Formula  Space group  Case  Theory  Remark  Result  measured
orthorhombic nickel monosilicide (NiSi)  Pmmn, orthorhombic  substitutional molybdenum on the nickel site, 1/16 substitution  r2SCAN+rVV10  -  density of states within about 0.4 eV of the Fermi level 0.238 states/eV per atom  -
Ni5GaSe8  I-4m2  N substituting for Se (next to 1 Ga and 3 Ni), 1 in 16  SCAN+rVV10  -  density of states within about 0.4 eV of the Fermi level 0.565 states/eV per atom  -
tetragonal BaCaZn  P4/nmm, tetragonal  (100) surface plane, 9.6 Å thick film  PBEsol  -  work function 2.81 eV  -
Li3TaO4  P2/c  neutral Li vacancy (site 4 of 6), 48-atom cell  r²SCAN  -  net spin moment of the cell 1 μB; largest spin moment on one atom 0.385 μB  -
triclinic Ga3Sr3Zn8  P-1, triclinic  neutral gallium vacancy (5-fold site), supercell size: 28 atoms, reference: pure elements  PBEsol  -  formation energy 1.20 eV  -
tetragonal GeTi2  I4/mcm, tetragonal  (101) surface plane, 7.8 Å thick film  PBEsol  -  work function 3.74 eV  -
tetragonal Sn2Ta  I4/mcm, tetragonal  (101) surface plane, 4.3 Å thick film  MS-PBEl  doubtful: the cells may differ in a second way, such as a distortion that only some of them made, so their differences needn't come from the stated change  work function 4.27 eV  -
NbNi2Al  P4/mmm  (110) surface, 17.6 Å film  r2SCAN+rVV10  -  theoretical band gap 0.00 eV  bulk NbNi2Al (Heusler, Fm-3m): band gap 0 eV (a metal, no gap)